Calculated properties

Crystal  Space group  System  Functional  Work function φ [eV]
tetragonal Tc2V2Ti  P4/mmm, tetragonal  (215) facet  r²SCAN  3.99